DFT results

Formula	Space group	Case	Method	Remark	Result
SrInAlTe4	-	(100)-oriented slab, about 12 Å thick (on the ordered crystal's own axes)	PBEsol	-	VBM depth below vacuum 5.5 eV
Sn2Ge2S3Se5	-	point defect In(Ge) (next to 2 S and 4 Se) in a sheet, 1 in 4	HSE06	-	theoretical largest spacing between adjacent energy levels near the Fermi level 1.006 eV; theoretical HOMO-LUMO energy gap ΔE_HL 0.000 eV
MgAuZn2	I-4m2	(100) surface, 6.1 Å film	r²SCAN	doubtful	electronic DOS in a window of about ±0.2 eV centered on the Fermi energy 0.379 states/eV per atom
ScZrIn	I4mm	-	PBEsol	without LO-TO splitting	top zone-centre optical mode 227 cm-1
Ge3Si	Pmm2	(010) surface, 13.0 Å film, hydrogen-capped	r²SCAN	-	VBM depth below vacuum 4.4 eV
InLuO3	Cmcm	-	PBEsol	-	V/N 12 A^3/atom
AmCl3	P63/m	(0001) facet, 8.2 Å film	r²SCAN	-	theoretical E_g 0.2 eV
Sr3Al2SnGe	Imm2	(100) facet, 4.3 Å film	r²SCAN+D3(BJ)-ATM	-	theoretical E_g 0.0 eV